{"compound": "Ge3N4", "space_group": "I41/amd", "method": "DFT (r2SCAN)", "a-axis lattice constant [angstrom]": 5.815, "lattice parameter c [angstrom]": 8.222}
{"compound": "In4Ga2PAs5", "space_group": "C2", "system": "In-site Sn (Sn_{In}) (next to 3 As and 1 P), substituted fraction x = 1/12", "method": "hybrid DFT (HSE06)", "calculated max. energy gap near EF [eV]": 0.401, "calculated energy separation between the highest filled and lowest empty states [eV]": 0.000}
{"compound": "Sr3As2", "space_group": "P-3m1", "method": "DFT (PBEsol)", "average volume per atom [Å³ per atom]": 31.7}
{"compound": "MnPt2Al", "space_group": "P4/mmm", "system": "(110) surface, 8.0 Å film", "method": "DFT (r2SCAN)", "remark": "not the ground state", "spin polarization near EF [%]": -10.58, "largest local magnetic moment (spin contribution) [μ_B]": 4.453}
{"compound": "Cs2Mg2Zn6AsP5", "space_group": "Fmm2", "method": "DFT (PBEsol)", "direction-averaged hole mass mh (harmonic mean) [m₀]": 0.350, "mixing enthalpy with respect to Pmm2 CsMgZn3As3 and Pmm2 CsMgZn3P3 [meV per atom]": 5.843}
{"compound": "LiCaInF6", "space_group": "P3", "method": "DFT (PBEsol)", "average volume per atom [Å³ per atom]": 10.9}
{"compound": "Ag2PbSnCl6", "space_group": "R3", "system": "neutral Cl vacancy (site 1 of 2), 30-atom cell, from the pure elements", "method": "r²SCAN+rVV10", "E_f [eV]": 3.17}
{"compound": "K2Sn3Te5", "space_group": "C2/m", "system": "(100) surface, 13.6 Å film", "method": "DFT (PBEsol)", "CBM depth below vacuum [eV]": 3.60}